Computed values

According to DFT (r2SCAN), ordered Sr0.5Ca0.5Pd2Sn (P-6m2, hexagonal) has a position of the reflectivity dip of 440 nm and a reflectivity at the bottom of the spectral dip of 31 %.
According to DFT (r2SCAN), MgRuAs (Pnma, orthorhombic) has a position of the reflectivity dip of 570 nm and a reflectivity at the bottom of the spectral dip of 44 %.
At the r2SCAN+rVV10 level, Ag2AuSbTe4 (P2/m, monoclinic) shows a position of the reflectivity dip of 650 nm and a reflectivity at the bottom of the spectral dip of 57 %.
At the DFT (r2SCAN) level, SrRuAgP (P4/nmm, tetragonal) shows a position of the reflectivity dip of 390 nm and a reflectivity at the bottom of the spectral dip of 33 %.
According to DFT (r2SCAN), Ba2Cu6As5 (I4/mmm, tetragonal) has a position of the reflectivity dip of 500 nm and a reflectivity at the bottom of the spectral dip of 22 %.
At the DFT (r2SCAN) level, CaRuRhB2 (I-4m2, tetragonal) shows a position of the reflectivity dip of 450 nm and a reflectivity at the bottom of the spectral dip of 29 %.
At the DFT (r2SCAN) level, Ru5AlGe4 (P4/mmm, tetragonal) shows a position of the reflectivity dip of 700 nm and a reflectivity at the bottom of the spectral dip of 41 %.
According to DFT (r2SCAN), HoTiSi (P4/nmm, tetragonal) has a position of the reflectivity dip of 720 nm and a reflectivity at the bottom of the spectral dip of 42 %.
At the DFT (r2SCAN) level, Ti4CuZn5 (P4/mmm, tetragonal) shows a position of the reflectivity dip of 520 nm and a reflectivity at the bottom of the spectral dip of 48 %.
At the DFT (r2SCAN) level, TiPdCuSn (F-43m) shows a position of the reflectivity dip of 520 nm and a reflectivity at the bottom of the spectral dip of 35 %.
According to DFT (r2SCAN), FeIrCuGa (F-43m, cubic) has a position of the reflectivity dip of 490 nm and a reflectivity at the bottom of the spectral dip of 34 %.
According to DFT (r2SCAN), SrRhPdSn2 (I-4m2, tetragonal) has a position of the reflectivity dip of 460 nm and a reflectivity at the bottom of the spectral dip of 36 %.
At the DFT (r2SCAN) level, Pt3AuSn6 (R-3m, rhombohedral) shows a position of the reflectivity dip of 630 nm and a reflectivity at the bottom of the spectral dip of 58 %.
At the r2SCAN+rVV10 level, BiP (C2/m, monoclinic) shows a position of the reflectivity dip of 400 nm and a reflectivity at the bottom of the spectral dip of 48 %.
At the DFT (r2SCAN) level, BaRu2P2 (I4/mmm) shows a position of the reflectivity dip of 440 nm and a reflectivity at the bottom of the spectral dip of 38 %.
At the DFT (r2SCAN) level, MgRh2Al (Fm-3m) shows a position of the reflectivity dip of 430 nm and a reflectivity at the bottom of the spectral dip of 40 %.
At the DFT (r2SCAN) level, ScTaNb2C4 (P2/m, monoclinic) shows a position of the reflectivity dip of 630 nm and a reflectivity at the bottom of the spectral dip of 32 %.
According to DFT (r2SCAN), YZrRhCu (F-43m, cubic) has a position of the reflectivity dip of 450 nm and a reflectivity at the bottom of the spectral dip of 34 %.
At the DFT (r2SCAN) level, CaAlSi (P63/mmc, hexagonal) shows a position of the reflectivity dip of 420 nm and a reflectivity at the bottom of the spectral dip of 39 %.
According to DFT (r2SCAN), Mg2ZrZn (P4mm) has a position of the reflectivity dip of 700 nm and a reflectivity at the bottom of the spectral dip of 55 %.
At the DFT (r2SCAN) level, SrCuAl3 (I4mm, tetragonal) shows a position of the reflectivity dip of 480 nm and a reflectivity at the bottom of the spectral dip of 50 %.
At the DFT (r2SCAN) level, ScHf4N4 (I4/m) shows a position of the reflectivity dip of 740 nm and a reflectivity at the bottom of the spectral dip of 58 %.
According to DFT (r2SCAN), LaNiIrSnP (P4/nmm) has a position of the reflectivity dip of 550 nm and a reflectivity at the bottom of the spectral dip of 43 %.
At the DFT (r2SCAN) level, Ca2AuGa12 (P4/mmm, tetragonal) shows a position of the reflectivity dip of 700 nm and a reflectivity at the bottom of the spectral dip of 59 %.